Hf₂Ni₃CuGa₂ (P3m1, trigonal) | PET-OMat-S (machine-learned potential) | volume: 14.6 Å³/atom
Ga2InPAs2 (P3m1) | GGA-PBEsol | volume: 23.6 Å³/atom
Zr6MoWN12 (Cm) | r²SCAN | volume: 12.5 Å³/atom
CaLaAuCu (F4̄3m, cubic) | PET-OMAD-S (machine-learned potential) | volume: 23.5 Å³/atom
Pb₄SnS₃Se₂ (I4/mmm, tetragonal), 4 GPa | PET-OMAD-S (machine-learned potential) | volume: 24.7 Å³/atom
Hf₂Ni₆B (Fm3̄m, cubic) | GGA-PBEsol | volume: 11.9 Å³/atom
Ti₄Mo₃ (Cm, monoclinic), 5 GPa | r²SCAN | volume: 15.7 Å³/atom
Y₂TeS (R3̄m, rhombohedral) | HSE | volume: 24.8 Å³/atom
TaCu6Al5 (Cmmm) | MACE-MPA-0 (machine-learned potential) | volume: 13.7 Å³/atom
SrCuO₆I (P3̄1c, trigonal) | r²SCAN | volume: 13.7 Å³/atom
YScCu2O2Se2 (P4mm) | GGA-PBEsol | volume: 15.1 Å³/atom
BeSnPSb (Cc, monoclinic) | GGA-PBEsol | volume: 23.2 Å³/atom
CdHg₄SeTe₄ (Imm2, orthorhombic), (001) biaxial strain, ε = -3% | MACE-MPA-0 (machine-learned potential) | volume: 34.8 Å³/atom
ScOs₂Ge₂ (I4/mmm, tetragonal) | MACE-MPA-0 (machine-learned potential) | volume: 17.4 Å³/atom
tin disulfide (R3̄m, rhombohedral), +1.2% axial strain in the [11̄00] direction | HSE06+D3 | volume: 23.8 Å³/atom
In₃Ga₄Sb₄As₃ (R3m, rhombohedral), (0001) biaxial strain, ε = +3.6% | MACE-MPA-0 (machine-learned potential) | volume: 31.4 Å³/atom